Crystal  Symmetry  Case  Method  Remark  Result
one F atom on free-standing graphene with a divacancy rebuilt as three pentagons and three heptagons  -  -  r²SCAN+rVV10  bonds of the sheet break open; the atom probably desorbs more easily than it passes  zero-point correction to the barrier to pass through the sheet from where it lands 0.02 eV
alpha-Al2O3  R-3c, no. 167  C atom occupying an O lattice site neighboring an interstitial H atom, net spin 0 μB at charge +1 and 1 μB at charge 0  HSE06 hybrid DFT  -  mass-weighted displacement ΔQ between the charge states (+1/0) 3.72 amu^½ Å; largest displacement of an atom between the charge states (+1/0) 0.68 Å
In-Ga-Zn oxide (amorphous, 1:3:6 metal atomic ratio)  -  12 O atoms (those within 4 Å of the defect) at interstitial H (charge -1; as H on metal; nearest metals Zn at 1.6 Å, Zn at 1.7 Å, Zn at 2.9 Å, Zn at 3.1 Å and Zn at 3.2 Å)  r2SCAN meta-GGA  not checked against measurements; a learned potential made the glass; usually not the lowest form at this charge; includes a lasting rearrangement of the glass; without the cell's charged background, about 0.2 eV higher per unit of positive charge  mean initial-state O 1s binding-energy shift (relative to the same atoms without the defect) -0.01 eV
the gas-phase ligand exchange TaCp(CO)4 + AlH3 → TaH(CO)4 + AlH2Cp  -  -  transition-state theory with Eckart tunneling on ωB97M-V//ωB97X-D3(BJ)  not checked against measurements; in ωB97M-V at 300 °C it's limited by the products' separation, so only an upper bound  log10 of the reaction probability per collision (100 °C, high-pressure limit) -30.8; log10 of the reaction probability per collision (200 °C, high-pressure limit) -23.8; log10 of the reaction probability per collision (300 °C, high-pressure limit) -19.2; log10 of the reaction probability per collision (400 °C, high-pressure limit) -16.0
amorphous oxide of In and Zn in the atomic ratio 5:1  -  O atom (bonded to 3 In; to 4 In without the defect; 1.37 Å from the defect) at interstitial H (charge -1; as a hydroxyl; nearest metals Zn at 2.4 Å, In at 2.6 Å, In at 2.6 Å, In at 2.7 Å and In at 2.9 Å)  HSE06 on r²SCAN geometries  such values missed their lab check; a learned potential made the glass; metals trap two of the electrons, and in HSE06 such forms are almost never as stable as charge +1; includes a lasting rearrangement of the glass  quadrupole coupling C_Q of ¹⁷O 3.82 MHz
intermediate in the aqueous cleavage of the Si-H bond of SiH2(GeH3)-H (a cluster model of SiGe) by F⁻ with NH4⁺  -  3 further explicit waters, etchant at 1 mol/L, its parts already together, associative path; at this point: adduct  ωB97M-V/SMD//B3LYP-D4  -  Si-H Wiberg bond order (bond to the leaving group) 0.90; intrinsic atomic orbital charge on the central Si 0.72 e; intrinsic atomic orbital charge on the leaving H -0.19 e; Si-F Wiberg bond order (new bond) 0.33
near-interfacial V_O defect with one H atom added, a-HfO2 on a-SiO2, model #2  -  0.3 Å into the amorphous HfO2 from interface 1  r2SCAN meta-GGA  one site in one model; a metastable level in HSE06; the glass itself may hold the carrier; the same calculation in HSE06 missed its lab check  transition level above valence band of amorphous HfO2 (+1/0) 4.01 eV
Lu + Pb system (two neutral atoms in free space)  -  lowest electronic state found  scalar-relativistic r²SCAN  -  highest occupied orbital energy (1 Å apart) -4.57 eV; highest occupied orbital energy (1.1 Å apart) -4.40 eV; highest occupied orbital energy (1.2 Å apart) -4.23 eV; highest occupied orbital energy (1.3 Å apart) -4.86 eV; highest occupied orbital energy (1.4 Å apart) -4.77 eV; highest occupied orbital energy (1.5 Å apart) -4.61 eV
In-Ga-Zn oxide (amorphous, 3:1:2 metal atomic ratio)  -  In atom (bonded to 6 O; 3.50 Å from the defect) at an O vacancy holding one H (charge +1; as H on metal; the missing O was bonded to 3 In and 1 Ga; nearest metals Ga at 1.9 Å, In at 2.2 Å, In at 2.3 Å, In at 2.7 Å and Zn at 3.0 Å)  r2SCAN meta-GGA  such values missed their lab check, which had only other elements; a learned potential made the glass  quadrupole coupling C_Q of ¹¹⁵In 190 MHz; field-gradient asymmetry η 0.88
gaseous La(NMe2)2  -  name: bis(dimethylamido)lanthanum  ωB97M-V//ωB97X-D3(BJ)  not checked against measurements  adiabatic electron affinity 0.60 eV
the aqueous cleavage of the Ge-O bond of Ge(OH)3-OGe(OH)3 (a cluster model of GeO2) by OH⁻  -  no further explicit waters, etchant at 1 mol/L, associative path  B3LYP-D4/C-PCM  this method missed its lab check; with so few waters the barrier may be far off  Gibbs energy rise at 25 °C (between the two points that set ωB97M-V's barrier) 25.2 kJ/mol
am-InGaZnO4 with a surface OH concentration of 6.9 per nm²  -  surface Ga atom (bonded to 4 O, and to O of the adsorbate; 2.3 Å below the adsorbate-free surface's top heavy atom) beside the adsorbed product of the step O-SnMe(NMe2)2* + H2O → O-SnMe(NMe2)(OH)* + HNMe2 (earlier: SnMe(NMe2)3 binds at O-H and loses NMe2 as HNMe2), coverage 0.86 per nm²  r²SCAN on r²SCAN+rVV10 geometries  one small patch, and a learned potential made the glass; the surface is metastable, as it has a lower form; the product may have lower forms  Bader charge of Ga (ground state) 1.92 e; Bader charge of Ga (with the core hole, counting its charge) 2.29 e